{"formula": "PtMn₃", "sg": "Pm3̄m", "case": "in the PtNi₃ lattice", "xc": "PBEsol", "net spin moment [Bohr magnetons per atom]": 0.44}
{"formula": "Zr3Mn3Ge2Si", "sg": "P-62m", "xc": "PBE", "net spin moment [Bohr magnetons per atom]": 0.81}